Simulation summary

Crystal	Space group	Method	Result
Rb$_{2}$CePuSe$_{4}$	#10	r2SCAN+rVV10	formation energy per atom -1.92 eV/atom
Sr$_{2}$Pd$_{3}$Al$_{5}$	#72	DFT (r2SCAN)	ε$_{2}$ at 3 eV excluding the intraband (Drude) term 6.8; ε$_{2}$ at 5 eV excluding the intraband (Drude) term 6.0
Ti$_{5}$Pd	#123	DFT (r2SCAN)	d ln M/d ln V 4.21; incompressibility K 115 GPa
RbCuZrSe$_{3}$	#11	r2SCAN+rVV10 shifted to the HSE06 gap	principal refractive index at 589 nm (28° from a) 2.69; index of refraction for b-polarized light (589 nm) 3.39; principal refractive index at 589 nm (axis inclined 51° to c) 3.41